Simulation summary

According to r²SCAN, Au6Cu5As (space group No. 71) has an ε2 at 3 eV excluding the intraband (Drude) term of 9.5 and an ε2 at 5 eV excluding the intraband (Drude) term of 5.6. According to r²SCAN+rVV10, SrLaO2At (space group P21/m) has an abs(CQ) for La of 75.6 MHz, a highest ν_NQR(La) of 16.2 MHz, an electric field gradient Vzz at At of -10.5 ×10²¹ V/m² and an At-site field-gradient asymmetry parameter of 0.81. According to r²SCAN, Ag3MgSc2 (space group No. 123) has an elastic constant C11 of 100 GPa, an elastic constant C12 of 67.8 GPa, an elastic constant C13 of 70.5 GPa, an elastic constant C33 of 105 GPa, an elastic constant C44 of 47.6 GPa and an elastic constant C66 of 54.2 GPa. At the r²SCAN shifted to the HSE06 gap level, Sr2BiNbO6 (space group P4mm) shows an optical absorption edge at 1 μm⁻¹ (direct transitions only) of 3.51 eV, a computed onset energy in excess of the band gap Eg of 0.39 eV, an optical absorption edge at 10 μm⁻¹ (direct transitions only) of 3.79 eV, a direct absorption coefficient at 589 nm of 0.00 per μm and a photovoltaic efficiency limit of a 0.5 μm film from direct optical transitions of 1.2 %. Experiment gives ZnTiO3 (R-3) a band gap of 3.1 eV. At the HSE06 level, ilmenite-type zinc metatitanate (space group No. 148) shows a computed band gap of 4.77 eV. According to GW (G₀W₀@r²SCAN), VTiO4 (space group No. 8) has a computed band gap of 1.10 eV. At the r²SCAN+rVV10 level, CaSrBr4 (space group No. 10) shows a mean Bader charge on strontium atoms of 1.59 e, a mean Bader charge on calcium atoms of 1.57 e and a mean Bader charge on bromine atoms of -0.79 e. According to r²SCAN, AgIn4Bi (space group C2/m) has a real part of the dielectric function at 633 nm of -31 and an imaginary permittivity ε″ at 633 nm of 25.